Substitutional B on the In site (B_In) in ZnInGaO4 [R3m] (q=+3, 1 unpaired electron, B off its site, ordered cell, phonon–free-carrier scattering off, directional average) was studied in HSE06 (partly with r2SCAN force constants) + T-matrix and Boltzmann transport (remark: the same calculation in r2SCAN missed its lab check on dopants that give free carriers; the defect's scattering is probably a little low; leaves out scattering by the defect's spin or reorientation; the real, disordered material conducts heat much less well), where its defect concentration at which κ_latt(300 K) is 10% below its defect-free value equals 1.4e+19 per cm³ and its defect concentration at which κ_latt(300 K) is 50% below its defect-free value equals 2.2e+20 per cm³. Substitutional W on the C site (W_C) in 4H-SiC (4H, h-site C, charge +3, 1 unpaired electron, W relaxed away from the site like an interstitial beside a vacancy, without free-carrier scattering, averaged over crystal directions) was studied in PBEsol (partly with r2SCAN force constants) + T-matrix and Boltzmann transport (remark: the same calculation in r2SCAN missed its lab check on dopants that give free carriers; the defect's scattering is probably a little low; leaves out scattering by the defect's spin or reorientation; from a small supercell, whose images affect the defect strongly), where its defect concentration at which κ_latt(300 K) is 10% below its defect-free value equals 6e+17 per cm³ and its defect concentration at which κ_latt(300 K) is 50% below its defect-free value equals 1.1e+19 per cm³. Substitutional vanadium on the Ga site in β-Ga2O3 (octahedral Ga site, +2 charge state, free-carrier scattering neglected, directionally averaged) was studied in PBEsol (partly with r2SCAN force constants) + T-matrix and Boltzmann transport (remark: the same calculation in r2SCAN missed its lab check on dopants that give free carriers; the defect's scattering is probably a little low; the change in the bonds probably reaches beyond the atoms calculated), where its defect concentration at which κ_latt(300 K) is 10% below its defect-free value equals 3.9e+19 per cm³ and its defect concentration at which κ_latt(300 K) is 50% below its defect-free value equals 6.7e+20 per cm³. Cr on In's site in zinc-blende InAs [F-43m] (charge +1, 2 unpaired electrons, no free-carrier scattering) was studied in HSE06 (partly with r2SCAN force constants) + T-matrix and Boltzmann transport (remark: the same calculation in r2SCAN missed its lab check on dopants that give free carriers; the defect's scattering is probably a little low; leaves out scattering by the defect's spin or reorientation), where its defect concentration at which κ_latt(300 K) is 10% below its defect-free value equals 1.3e+19 per cm³ and its defect concentration at which κ_latt(300 K) is 50% below its defect-free value equals 1.9e+20 per cm³. A substitutional Ir dopant (Ir_C) in C [Fd-3m] (q = -1, no scattering by free electrons or holes) was studied in HSE06 (partly with r2SCAN force constants) + T-matrix and Boltzmann transport (remark: the same calculation in r2SCAN missed its lab check on dopants that give free carriers; from a small supercell, whose images affect the defect strongly; the force constants are rough), where its defect concentration at which κ_latt(300 K) is 10% below its defect-free value equals 7.7e+17 per cm³ and its defect concentration at which κ_latt(300 K) is 50% below its defect-free value equals 1.1e+19 per cm³. Substitutional C on the In site (C_In) in wurtzite InN (off-site C, q = +1, direction-averaged, carrier scattering not included) was studied in HSE06 (partly with r2SCAN force constants) + T-matrix and Boltzmann transport (remark: the same calculation in r2SCAN missed its lab check on dopants that give free carriers; the defect's scattering is probably a little low; from a small supercell, whose images affect the defect strongly; rough, as an atom is too loosely held to be harmonic), where its defect concentration at which κ_latt(300 K) is 10% below its defect-free value equals 7.9e+17 per cm³ and its defect concentration at which κ_latt(300 K) is 50% below its defect-free value equals 1.3e+19 per cm³.